First-principles data

α-sodium metaaluminate (R3̄m)
functional: DFT (r2SCAN)
median energy of the optical transitions: 13.29 eV

NbV₃Se₁₀ (P1)
functional: PET-OMat-S (machine-learned potential)
volume: 22 Å³ per atom

InSeF (P63mc)
functional: DFT (r2SCAN)
lowest optical phonon at the zone centre (negative if imaginary): 38.83 cm⁻¹

MgCeSn (I4/mmm)
functional: DFT (PBEsol)
volume: 26 Å³ per atom